Simulation summary

tetragonal LiAgHgBr₄ (I-4, #82) by DFT-LDA → atomic volume 27 Å3/atom
trigonal CoAuCu₄Sn₆ (P-3m1, #164) by MACE-MPA-0 (machine-learned potential) → atomic volume 20 Å3/atom
tetragonal SrMg₆Al₂ (P4/mmm, #123) by MS-B86bl → atomic volume 25 Å3/atom
trigonal Ti₃TaAl₂C₂ (P3m1, #156) by r²SCAN → atomic volume 14 Å3/atom